When near-interface oxygen vacancy in a-Al2O3/a-SiO2 (a-Al2O3 side, 3.2 Å from interface 2, site with 3 Al nearest neighbors) is calculated with HSE06 hybrid DFT (remark: one site in one model; one charge is only metastable; the glass itself may hold the carrier; this method missed its lab check), the transition level above valence band of amorphous Al2O3 (0/-1) is 5.74 eV, the transition level below conduction band of amorphous Al2O3 (0/-1) is -0.30 eV, the transition level above valence band of amorphous SiO2 (0/-1) is 6.22 eV and the transition level below conduction band of amorphous SiO2 (0/-1) is 1.25 eV.